SevenNet-l3i5 (machine-learned potential) run on CoAl3 (space group No. 164) finished: lowest zone-centre optic mode frequency (negative when imaginary) = 99.29 1/cm
DFT-PBEsol run on MoIr4Cu3Al4 (space group C2) finished: lowest zone-centre optic mode frequency (negative when imaginary) = 69.53 1/cm
PET-OMat-S+D3(BJ) (machine-learned potential) run on In2GeTe (space group I-42d) finished: lowest zone-centre optic mode frequency (negative when imaginary) = 36.57 1/cm
PET-OMat-S (machine-learned potential) run on ordered In0.5Al0.5Se (space group No. 160) finished: lowest zone-centre optic mode frequency (negative when imaginary) = 41.75 1/cm
SevenNet-0 (machine-learned potential) run on VMn2Al5 (space group No. 139) (remark: doubtful: it relaxed to a cell whose proportions differ from the given one's by over 8%) finished: lowest zone-centre optic mode frequency (negative when imaginary) = 121.6 1/cm
DFT-PBEsol run on InSn3 (space group No. 139) finished: lowest zone-centre optic mode frequency (negative when imaginary) = 50.99 1/cm
DFT-PBEsol run on Ir3Sn4 (space group No. 166) finished: lowest zone-centre optic mode frequency (negative when imaginary) = 73.28 1/cm
DFT-PBEsol run on Fe2MnGeN (space group No. 140) (remark: not the ground state) finished: lowest zone-centre optic mode frequency (negative when imaginary) = 139.7 1/cm
SevenNet-0 (machine-learned potential) run on Co2Ag3Cu (space group No. 156) finished: lowest zone-centre optic mode frequency (negative when imaginary) = 34.48 1/cm
PET-OMAD-S (machine-learned potential) run on NbRu5Al4 (space group No. 123) finished: lowest zone-centre optic mode frequency (negative when imaginary) = 75.41 1/cm
DFT-PBEsol run on MgZrNi2 (space group No. 38) finished: lowest zone-centre optic mode frequency (negative when imaginary) = 138.9 1/cm
DFT-PBEsol run on Nb8Rh (space group No. 139) finished: lowest zone-centre optic mode frequency (negative when imaginary) = 120.2 1/cm